{"compound": "amorphous GaZnO_x (Ga/Zn = 5/1)", "system": "O atom (bonded to 3 Ga; 3.68 Å from the defect) at interstitial H (charge -1; as a hydroxyl; nearest metals Ga at 2.3 Å, Ga at 2.4 Å, Ga at 2.6 Å, Ga at 2.7 Å and Zn at 3.1 Å)", "method": "DFT-r2SCAN", "remark": "such values missed their lab check; a learned potential made the glass; metals trap two of the electrons", "quadrupole coupling C_Q of ¹⁷O [MHz]": 5.68, "field-gradient asymmetry η": 0.38}
{"compound": "monoclinic (P21/c) ZrO2 with La on 6.25% of the cation sites and W on 3.12% of the cation sites", "system": "stress-free, one quasi-random Zr29La2WO64 cell", "method": "HSE06 on r²SCAN+rVV10 geometries", "remark": "not checked against measurements", "energy relative to the polar Pca21 phase [meV per formula unit]": -39.0}
{"compound": "a-In–Ga–Zn–O with cation ratio In:Ga:Zn = 1:4:1", "system": "H atom (neighbours Ga at 1.60 Å (which has 3 O), In at 2.12 Å (5 O); nearest O at 2.51 and 2.75 Å) at an O vacancy holding one H (charge -1; as H on metal; the missing O was bonded to 1 In, 1 Ga and 1 Zn; nearest metals Ga at 1.7 Å, In at 2.0 Å, Zn at 2.2 Å, Ga at 3.2 Å and Ga at 3.7 Å)", "method": "DFT-r2SCAN", "remark": "such values missed their lab check, which had only other elements; a learned potential made the glass; metals trap two of the electrons, and in HSE06 such forms are almost never as stable as charge +1", "quadrupole coupling C_Q of ²H [MHz]": 0.077, "field-gradient asymmetry η": 0.11}
{"compound": "beta-Ga2O3", "space_group": "C2/m", "system": "Li on Ga's site next to Si on Ga's site, charge -1, on the Ga site with 4 O at 1.84 to 1.87 Å and the Ga site with 6 O at 1.94 to 2.07 Å", "method": "DFT-r2SCAN", "Bader charge of Ga (mean over 2 atoms 4.0 Å from the defect's centre, the higher in value of 2 sorts there) [e]": 2.00, "Bader charge of Ga (one atom 4.5 Å from the defect's centre) [e]": 2.00}
{"compound": "transformation of SiF3(CH2CH3) plus H2O into CH3(CH3) plus SiF3(OH) under aqueous conditions", "system": "pure water as a continuum only, non-dissociated solutes at 1 mol/L", "method": "PBE0-D3(BJ)/SMD//B3LYP-D4", "remark": "checked against only a few measurements", "Gibbs energy of reaction at 25 °C [kJ/mol]": -84.6}
{"compound": "Mg/Hf co-doped rocksalt Al0.67Sc0.33N with 4.17% Mg and 4.17% Hf on the cation sites", "system": "stress-free, Al28Sc16Hf2Mg2N48 SQS supercell, one configuration", "method": "HSE06 on r²SCAN+rVV10 geometries", "remark": "this method missed its lab check", "calculated band gap (counting any defect levels) [eV]": 2.36}
{"compound": "bare Mo(110) slab", "system": "surface Mo atom (bonded to 10 Mo, and to Zn of the adsorbate; level with the adsorbate-free surface's top heavy atom; one of 3 alike) beside reacted ZnMe2 (split into CH3Zn (on Mo) and CH3 (on Mo)), adsorbed at an areal density of 0.89/nm²", "method": "RPBE ΔSCF on r²SCAN+rVV10 geometries", "remark": "its lab check passed, but had no case like this; other products may be lower", "core-level Mo 3d5/2 binding energy (from the Fermi level, calibrated to one measured line) [eV]": 227.62, "core-level Mo 3d5/2 binding-energy shift (relative to the substrate's own line) [eV]": -0.28}
{"compound": "the aqueous cleavage of the Si-Si bond of SiF3-SiH2SiH3 (a cluster model of silicon) by HF", "system": "3 further explicit waters, etchant at 1 mol/L, associative path", "method": "LC-ωPBE-D3(BJ)/SMD//B3LYP-D4", "remark": "this method missed its lab check", "Gibbs energy of the reactant complex relative to the separated reactants (25 °C) [kJ/mol]": 22.3, "Gibbs energy of the first transition state relative to the separated reactants (Si-F forms and 2 H transfers, 25 °C) [kJ/mol]": 25.3, "Gibbs energy of the intermediate relative to the separated reactants (adduct, 25 °C) [kJ/mol]": 3.1, "Gibbs energy of the second transition state relative to the separated reactants (Si-Si breaks and H transfer, 25 °C) [kJ/mol]": 111.9, "Gibbs energy of the product complex relative to the separated reactants (25 °C) [kJ/mol]": -90.4}
{"compound": "bare Cu(111) slab", "system": "C atom (in CO; bonded to O, and to 3 Cu of the surface) of the adsorbed product of the step CoCp(CO)2 → Co(C5H5)(CO)* + CO*, adsorbed at an areal density of 1.14/nm²", "method": "RPBE ΔSCF on r²SCAN+rVV10 geometries", "remark": "its lab check passed, but had no case like this; not fully relaxed in its magnetic state; the product may have lower forms", "core-level C 1s binding energy (from the Fermi level, calibrated to one measured line) [eV]": 285.56}
{"compound": "interstitial Ir atom in a-SiO2 with an OH:Si ratio of 1:6", "system": "ensemble mean over amorphous models, lowest-energy site in each", "method": "DD-PBE0 on r²SCAN geometries", "remark": "not checked against measurements; the glass is a bond-switching model", "transition level above valence band (+3/+2) [eV]": 1.80, "transition level above valence band (0/-1) [eV]": 6.79}
{"compound": "MgZn7Se8", "space_group": "F-43m", "system": "Fe substitutional on Zn (Fe_Zn), ordered alloy, 24g, Se×4 at 2.46 Å on average", "method": "DFT-r2SCAN", "distance from the Fe atom to its nearest neighbour, Se (charge +1) [Å]": 2.42, "displacement of the Fe atom from the lattice site (charge +1) [Å]": 0.01, "distance from the Fe atom to its nearest neighbour, Se (charge 0) [Å]": 2.46, "displacement of the Fe atom from the lattice site (charge 0) [Å]": 0.02}
{"compound": "MgO", "space_group": "Fm-3m", "system": "Ga on Mg's site next to Sc on Mg's site, charge -1, spin 1/2, about C2v symmetry, nucleus: O with 5 Mg at 2.04 to 2.15 Å and 1 Ga at 2.19 Å, 4.54 Å from the atom with the most spin, mean of 2 alike", "method": "PBEsol on HSE06 geometries", "remark": "not a gapped ground state in this method", "isotropic ¹⁷O hyperfine coupling a [MHz]": -0.33, "axial ¹⁷O hyperfine coupling b (A∥ = a + 2b) [MHz]": 0.67, "quadrupole coupling eQVzz/h of ¹⁷O [MHz]": -0.96, "net spin on the atom (in its Voronoi cell) [electrons]": -0.003}
{"compound": "hydrogen-terminated diamond (001) (2×1) surface", "system": "reaction SiH3(g) + H* → SiH4(g) (abstraction by a radical) at a surface C atom, A = 1.01 nm² per surface cell", "method": "ωB97M-V//r²SCAN+rVV10", "remark": "not checked against measurements", "adsorption energy before reaction (negative if bound) [eV]": -0.19, "reaction energy (from the separated reactants to the separated products) [eV]": 0.64, "reaction energy (from the separated reactants to the adsorbed products, before desorption) [eV]": 0.36, "desorption energy of the gaseous product [eV]": 0.29}
{"compound": "vacancy on the Ga site near the interface of SiO2 on both polar surfaces of Al0.25Ga0.75N", "system": "1.2 Å into Al0.25Ga0.75N from interface 2, N-face Al0.25Ga0.75N (000-1) / SiO2, 4-fold N coordination", "method": "DFT-HSE06", "remark": "one site in one model; a metastable level; includes a wider rearrangement of the stack; not converged with the cell's size; this method missed its lab check", "transition level above valence band of Al0.25Ga0.75N (+1/0) [eV]": 2.02, "transition level below conduction band of Al0.25Ga0.75N (+1/0) [eV]": 1.70, "transition level above valence band of amorphous SiO2 (+1/0) [eV]": 2.91, "transition level below conduction band of amorphous SiO2 (+1/0) [eV]": 4.56}
{"compound": "monoclinic HfO2", "space_group": "P21/c", "system": "Ca on Hf's site next to interstitial Cu, charge 0, spin 1/2, about C1 symmetry, nucleus: Cu with 4 O at 1.90 to 1.94 Å, 1 Ca at 2.52 Å and 1 Hf at 2.58 Å, part of the defect and with the most spin", "method": "PBEsol on HSE06 geometries", "remark": "not checked against measurements", "quadrupole coupling eQVzz/h of ⁶³Cu [MHz]": 8.10}
{"compound": "clean (10-10) surface of InN", "system": "reaction GaCl3(g) → GaCl2* + Cl* (dissociative adsorption; GaCl2 goes to the In atom and Cl to the N atom) at two top atoms that face each other across a trough (bare In and bare N), A = 1.61 nm² per surface cell", "method": "r²SCAN+rVV10", "remark": "a carrier lies partly on the slab's underside", "Ga-In distance at the transition state (a bond that the reaction forms) [Å]": 3.30, "Cl-N distance at the transition state (a bond that the reaction forms) [Å]": 1.93, "Ga-Cl distance at the transition state (a bond that the reaction breaks) [Å]": 4.86, "lower bound on the transition state's imaginary frequency [cm-1]": 306}